Computed values

When a complex of an interstitial fluorine atom and an interstitial oxygen atom in diamond cubic silicon (total spin moment of 0 μB in the +1 charge state and 1 μB in the 0 charge state) is calculated with DD-r2SCAN (remark: one charge is never the lowest (negative U); such barriers missed their lab check, and real ones can be far lower), the classical capture barrier from the configuration-coordinate curves (hole capture at charge 0) is 0.28 eV.

When manganese on the titanium site in anatase titanium dioxide (I4_1/amd) (total spin moment of 4 μB in the -1 charge state and 5 μB in the -2 charge state) is calculated with DD-r2SCAN (remark: a lower electronic state was found; the host also self-traps holes; from an extrapolated curve; such barriers missed their lab check, and real ones can be far lower), the classical capture barrier from the configuration-coordinate curves (hole capture at charge -2) is 0.51 eV and the Marcus capture barrier (hole capture at charge -2) is 0.68 eV.

When osmium on the cadmium site in zincblende cadmium telluride (F-43m) (total spin moment of 1 μB in the +1 charge state and 2 μB in the 0 charge state) is calculated with HISS (remark: the spin is unsure; from an extrapolated curve; such barriers missed their lab check, and real ones can be far lower), the classical capture barrier from the configuration-coordinate curves (electron capture at charge +1) is 0.42 eV and the classical capture barrier from the configuration-coordinate curves (hole capture at charge 0) is 0.40 eV.

When Mn on Ga's site next to a vacancy of N in wurtzite GaN (P63mc) (net spin 4 μB at charge +1 and 5 μB at charge 0, in a metastable form at charge +1) is calculated with DD-r2SCAN (remark: from an extrapolated curve; such barriers missed their lab check, and real ones can be far lower), the classical capture barrier from the configuration-coordinate curves (hole capture at charge 0) is 0.12 eV.

We ran hybrid DFT (HSE06) on F on O's site in HfZrO4 (Pc) (on the O site with 1 Hf + 2 Zr neighbours at a mean 2.11 Å, net spin 1 μB at charge 0 and 0 μB at charge -1) (remark: a lower electronic state was found; such barriers missed their lab check, and real ones can be far lower) and found that its classical capture barrier from the configuration-coordinate curves (electron capture at charge 0) is 0.16 eV and its Marcus capture barrier (electron capture at charge 0) is 0.13 eV.

When a vacancy of P in zinc-blende GaP (F-43m) (net spin 1 μB at charge -2 and 0 μB at charge -3) is calculated with HISS (remark: one charge is never the lowest (negative U); the same atoms are lower as another defect; the carrier changes its orbital on the way; one vibration describes it poorly; such barriers missed their lab check, and real ones can be far lower), the classical capture barrier from the configuration-coordinate curves (electron capture at charge -2) is 0.26 eV.

We ran HISS on a complex of fluorine on the oxygen site and lutetium on the hafnium site in monoclinic hafnium oxide (O sublattice position coordinated by 3 Hf atoms, mean separation 2.08 Å, total spin magnetization 1 μB (charge state +1), 0 μB (charge state 0)) (remark: the host also self-traps holes; from an extrapolated curve; such barriers missed their lab check, and real ones can be far lower) and found that its classical capture barrier from the configuration-coordinate curves (hole capture at charge 0) is 0.08 eV and its Marcus capture barrier (hole capture at charge 0) is 0.08 eV.

When Zn on In's site next to a vacancy of In in bixbyite In2O3 (Ia-3) (on the In site with 6 O neighbours at a mean 2.18 Å and the In site with 6 O neighbours at a mean 2.19 Å, net spin 3 μB at charge +1 and 2 μB at charge 0) is calculated with hybrid DFT (HSE06) (remark: the same atoms are lower as another defect; the spin is unsure; the carrier changes its orbital on the way; the host also self-traps holes; from an extrapolated curve; such barriers missed their lab check, and real ones can be far lower), the classical capture barrier from the configuration-coordinate curves (hole capture at charge 0) is 0.00 eV.

We ran DFT (r2SCAN) on a complex of the carbon self-interstitial and an interstitial oxygen atom in 4H-silicon carbide (P6_3mc) (total spin moment of 1 μB in the +1 charge state and 0 μB in the 0 charge state) (remark: from an extrapolated curve; such barriers missed their lab check, and real ones can be far lower) and found that its classical capture barrier from the configuration-coordinate curves (hole capture at charge 0) is 0.32 eV.

We ran HISS on a complex of nitrogen on the oxygen site and a vacant zinc site in wurtzite zinc oxide (total spin moment of 2 μB in the -1 charge state and 1 μB in the -2 charge state) (remark: one charge is never the lowest (negative U); from an extrapolated curve; such barriers missed their lab check, and real ones can be far lower) and found that its classical capture barrier from the configuration-coordinate curves (hole capture at charge -2) is 0.52 eV.

We ran DD-r2SCAN on zinc on the yttrium site in cubic yttrium oxide (on Y bonded to 6 O at 2.28 Å on average, magnetization 3 μB per cell at charge +2 and 2 μB per cell at charge +1, not the lowest-energy form at charge +2) (remark: the same atoms are lower as another defect; the carrier changes its orbital on the way; the host also self-traps holes; from an extrapolated curve; such barriers missed their lab check, and real ones can be far lower) and found that its classical capture barrier from the configuration-coordinate curves (hole capture at charge +1) is 0.05 eV.

When B on Si's site next to O on N's site in beta-Si3N4 (P63/m) (on the N site with 3 Si neighbours at a mean 1.74 Å, net spin 1 μB at charge -1 and 0 μB at charge -2, in a metastable form at charge -2) is calculated with HISS (remark: one charge is never the lowest (negative U); the pair isn't bound at some charges; such barriers missed their lab check, and real ones can be far lower), the classical capture barrier from the configuration-coordinate curves (electron capture at charge -1) is 0.13 eV and the Marcus capture barrier (electron capture at charge -1) is 0.14 eV.